First-principles data

crystal & symmetry & case & observed & method & remark & result \\
\hline
orthorhombic Zn7Se6Te & Imm2 & neutral Zn vacancy defect (site 4 of 4), 28-atom simulation cell & - & r²SCAN+rVV10 & - & calculated widest gap near the Fermi level 1.782 eV; calculated gap between filled and empty levels 0.000 eV \\
orthorhombic Ba2MgBi2 & Cmc2_1 & Sn replacing Bi (8-fold site), 1 in every 12 substituted & - & hybrid DFT (HSE06) & - & calculated widest gap near the Fermi level 0.653 eV; calculated gap between filled and empty levels 0.000 eV \\
monoclinic Zn2STe & Cm & - & ZnS0.5Te0.5 (alloy): band gap = 2.36 eV & hybrid DFT (HSE06) & - & calculated widest gap near the Fermi level 1.165 eV; calculated gap between filled and empty levels 1.165 eV \\
monoclinic In2S5 & Cc & - & - & DFT (r2SCAN) & - & calculated widest gap near the Fermi level 1.361 eV; calculated gap between filled and empty levels 1.361 eV \\
rhombohedral MgSe (magnesium selenide) & R3m & P replacing Se (site 3 of 3), 1 in every 12 substituted & undoped MgSe (zinc blende, F-43m): band gap = 4.05 eV (300 K) & HISS & - & calculated widest gap near the Fermi level 2.720 eV; calculated gap between filled and empty levels 0.000 eV; net spin moment of the cell 1 μB; largest spin moment on one atom 0.522 μB \\
rhombohedral MgCd5S2Se4 & R3 & P replacing Se (next to 3 Cd and 1 Mg), 1 in every 8 substituted & - & hybrid DFT (HSE06) & - & calculated widest gap near the Fermi level 0.719 eV; calculated gap between filled and empty levels 0.694 eV; net spin moment of the cell 1 μB; largest spin moment on one atom 0.445 μB \\
monoclinic Cs2BaThS4 & P2/m & As replacing S (next to 1 Th), 6.25% As-doped & - & r²SCANh & doubtful & calculated widest gap near the Fermi level 1.296 eV \\
CsMnTe2 & P-1 & neutral Te vacancy (8-fold site), 32-atom cell & - & hybrid DFT (HSE06) & doubtful: the moment doesn't fit the electron count, so bands are partly filled on this k-mesh & calculated widest gap near the Fermi level 0.564 eV; calculated gap between filled and empty levels 0.000 eV; net spin moment of the cell 1 μB; largest spin moment on one atom 4.379 μB \\
pyrite-type GeN2 & Pa-3 & - & - & hybrid DFT (HSE06) & - & calculated widest gap near the Fermi level 4.034 eV; calculated gap between filled and empty levels 4.034 eV \\
Al2TaNbO8 & Cm & P substituting for O (site 6 of 8), 6.25% P & - & HSE06@PBE & - & calculated widest gap near the Fermi level 1.901 eV; calculated gap between filled and empty levels 1.660 eV; net spin moment of the cell 1 μB; largest spin moment on one atom 0.254 μB \\
tetragonal BeAg2SnS4 & I-42m & Si replacing Sn, 1 in every 4 substituted & - & hybrid DFT (HSE06) & - & calculated widest gap near the Fermi level 1.734 eV; calculated gap between filled and empty levels 1.734 eV \\
SiN2 & Pa-3 & Ag substituting for Si, 1 in 16 & - & DFT (LDA) & - & calculated widest gap near the Fermi level 3.188 eV; calculated gap between filled and empty levels 0.000 eV \\